titanium niobium oxide (TiNb2O7) [No. 8], n-type conduction | r²SCAN+SOC | Seebeck coefficient at 900 K (doping 1e+18 per cm³) -660 μV/K | Seebeck coefficient at 900 K (doping 1e+19 per cm³) -462 μV/K | Seebeck coefficient at 900 K (doping 1e+20 per cm³) -265 μV/K | Seebeck coefficient at 900 K (doping 1e+21 per cm³) -94 μV/K
cadmium borohydride (Cd(BH4)2) [No. 102], n-type conduction | HSE06+SOC | Seebeck coefficient at 900 K (doping 1e+18 per cm³) -550 μV/K | Seebeck coefficient at 900 K (doping 1e+19 per cm³) -354 μV/K | Seebeck coefficient at 900 K (doping 1e+20 per cm³) -180 μV/K
LiSrBi [No. 62], hole transport | r²SCAN+SOC (remark: The undoped crystal's own electrons and holes change the coefficient by 10 μV/K or more up to 10¹⁸ per cm³ at 600 K and up to 10¹⁹ at 900 K, and the second set's often at heavier doping and lower temperature too. Those values hang on the gap, and on giving electrons and holes the same relaxation time. r2SCAN usually makes a gap too narrow. HSE06 gives these bands a gap of 0.50 eV) | Seebeck coefficient at 900 K (doping 1e+18 per cm³) 95 μV/K | Seebeck coefficient at 900 K (doping 1e+19 per cm³) 253 μV/K | Seebeck coefficient at 900 K (doping 1e+20 per cm³) 144 μV/K
Ag2BeSnS4 [I-4], electrons | r²SCAN+SOC | Seebeck coefficient at 900 K (doping 1e+18 per cm³) -456 μV/K | Seebeck coefficient at 900 K (doping 1e+19 per cm³) -264 μV/K | Seebeck coefficient at 900 K (doping 1e+20 per cm³) -116 μV/K
Ag3Bi3TiS8 [No. 166], n-type conduction | r²SCAN+SOC (remark: The undoped crystal's own electrons and holes change the coefficient by 10 μV/K or more up to 10¹⁹ per cm³ at 600 K and up to 10²⁰ at 900 K, and the second set's often at heavier doping and lower temperature too. Those values, of which some even have their sign reversed, hang on the gap, and on giving electrons and holes the same relaxation time. r2SCAN usually makes a gap too narrow. HSE06 gives these bands a gap of 0.89 eV) | Seebeck coefficient at 900 K (doping 1e+18 per cm³) 266 μV/K | Seebeck coefficient at 900 K (doping 1e+19 per cm³) 211 μV/K | Seebeck coefficient at 900 K (doping 1e+20 per cm³) -293 μV/K | Seebeck coefficient at 900 K (doping 1e+21 per cm³) -223 μV/K
CdGaPS [R3m], holes | HSE06+SOC | Seebeck coefficient at 900 K (doping 1e+18 per cm³) 660 μV/K | Seebeck coefficient at 900 K (doping 1e+19 per cm³) 462 μV/K | Seebeck coefficient at 900 K (doping 1e+20 per cm³) 270 μV/K | Seebeck coefficient at 900 K (doping 1e+21 per cm³) 116 μV/K
K2SiO2(NH2)2 [No. 14], n-type conduction | HSE06+SOC | Seebeck coefficient at 900 K (doping 1e+18 per cm³) -542 μV/K | Seebeck coefficient at 900 K (doping 1e+19 per cm³) -345 μV/K | Seebeck coefficient at 900 K (doping 1e+20 per cm³) -163 μV/K
ScInS2 [No. 166], n-type conduction | r²SCAN+SOC (remark: The undoped crystal's own electrons and holes change the coefficient by 10 μV/K or more up to 10¹⁸ per cm³ at 600 K and up to 10¹⁹ at 900 K, and the second set's often at heavier doping and lower temperature too. Those values, of which some even have their sign reversed, hang on the gap, and on giving electrons and holes the same relaxation time. r2SCAN usually makes a gap too narrow. HSE06 gives these bands a gap of 0.82 eV) | Seebeck coefficient at 900 K (doping 1e+18 per cm³) 60 μV/K | Seebeck coefficient at 900 K (doping 1e+19 per cm³) -401 μV/K | Seebeck coefficient at 900 K (doping 1e+20 per cm³) -335 μV/K | Seebeck coefficient at 900 K (doping 1e+21 per cm³) -158 μV/K
LiMgAs [No. 216], hole transport | r²SCAN+SOC | Seebeck coefficient at 900 K (doping 1e+18 per cm³) 713 μV/K | Seebeck coefficient at 900 K (doping 1e+19 per cm³) 516 μV/K | Seebeck coefficient at 900 K (doping 1e+20 per cm³) 322 μV/K | Seebeck coefficient at 900 K (doping 1e+21 per cm³) 155 μV/K
SrSi(AsO4)2 [C2/m], electrons | HSE06+SOC | Seebeck coefficient at 900 K (doping 1e+18 per cm³) -538 μV/K | Seebeck coefficient at 900 K (doping 1e+19 per cm³) -342 μV/K | Seebeck coefficient at 900 K (doping 1e+20 per cm³) -159 μV/K
zinc germanate (Zn2GeO4) [No. 148], n-type conduction | r²SCAN+SOC | Seebeck coefficient at 900 K (doping 1e+18 per cm³) -486 μV/K | Seebeck coefficient at 900 K (doping 1e+19 per cm³) -291 μV/K | Seebeck coefficient at 900 K (doping 1e+20 per cm³) -121 μV/K
CdP4 [P21/c], electrons | r²SCAN+SOC (remark: The undoped crystal's own electrons and holes change the coefficient by 10 μV/K or more up to 10¹⁸ per cm³ at 600 K and up to 10¹⁹ at 900 K, and the second set's often at heavier doping and lower temperature too. Those values hang on the gap, and on giving electrons and holes the same relaxation time. r2SCAN usually makes a gap too narrow. HSE06 gives these bands a gap of 1.03 eV) | Seebeck coefficient at 900 K (doping 1e+18 per cm³) -20 μV/K | Seebeck coefficient at 900 K (doping 1e+19 per cm³) -407 μV/K | Seebeck coefficient at 900 K (doping 1e+20 per cm³) -262 μV/K | Seebeck coefficient at 900 K (doping 1e+21 per cm³) -105 μV/K
BaPt(SO4)2 [No. 12], n-type conduction | r²SCAN+SOC | Seebeck coefficient at 900 K (doping 1e+18 per cm³) -778 μV/K | Seebeck coefficient at 900 K (doping 1e+19 per cm³) -579 μV/K | Seebeck coefficient at 900 K (doping 1e+20 per cm³) -380 μV/K | Seebeck coefficient at 900 K (doping 1e+21 per cm³) -174 μV/K
BaLa2O4 [No. 63], n-type conduction | r²SCAN+SOC | Seebeck coefficient at 900 K (doping 1e+18 per cm³) -606 μV/K | Seebeck coefficient at 900 K (doping 1e+19 per cm³) -408 μV/K | Seebeck coefficient at 900 K (doping 1e+20 per cm³) -217 μV/K | Seebeck coefficient at 900 K (doping 1e+21 per cm³) -72 μV/K
TaCl4 [C2/m], electrons | HSE06+SOC | Seebeck coefficient at 900 K (doping 1e+18 per cm³) -739 μV/K | Seebeck coefficient at 900 K (doping 1e+19 per cm³) -540 μV/K | Seebeck coefficient at 900 K (doping 1e+20 per cm³) -342 μV/K | Seebeck coefficient at 900 K (doping 1e+21 per cm³) -144 μV/K
YMoN3 [No. 11], n-type conduction | r²SCAN+SOC | Seebeck coefficient at 900 K (doping 1e+18 per cm³) -655 μV/K | Seebeck coefficient at 900 K (doping 1e+19 per cm³) -458 μV/K | Seebeck coefficient at 900 K (doping 1e+20 per cm³) -266 μV/K | Seebeck coefficient at 900 K (doping 1e+21 per cm³) -112 μV/K